Calculated properties

When LiGa3O2F6 [P-3m1] is calculated with r²SCAN, the ΔEf is -2.69 eV/atom.